DFT results

RbAlGe3O8 (No. 84); r2SCAN+rVV10; net magnetization: 0.00 Bohr magnetons per atom
Tb2CH2 (P-3m1); GGA-PBE (remark: 4f moments left out); net magnetization: 0.00 Bohr magnetons per atom
RaIn2Te4 (No. 97); r2SCAN+rVV10; heat of formation: -0.93 eV/atom
LaLuGe2Cl14 (P3); HSEsol; net magnetization: 0.00 Bohr magnetons per atom
Ba2CrOsO6 (No. 186); r2SCAN+U; largest atomic magnetic moment: 2.27 μ_B; saturation magnetisation μ_0M_s: 0.00 T; min(E_non-FM) − E_FM: -271 meV per magnetic atom
Y2FeCo3 (No. 166); r2SCAN meta-GGA; calculated band-gap energy: 0.00 eV
Mg2ZnP2 (No. 156); r2SCAN+rVV10; calculated minimum direct band gap: 1.88 eV
PrAg4Ge (R3m); r2SCAN meta-GGA; heat of formation: -0.14 eV/atom
Rb2ScF5 (No. 123); r2SCAN+rVV10; shear modulus: 14 GPa; elastic modulus (E): 35 GPa
Li2NiTiO4 (No. 139), no spin; r2SCAN+U; volume per atom: 8.3 Å3/atom
LuB3O6 (No. 72); r2SCAN meta-GGA; heat of formation: -2.93 eV/atom
Ge3O3(BO3)2 (No. 187); GGA-PBE; volume per atom: 27.2 Å3/atom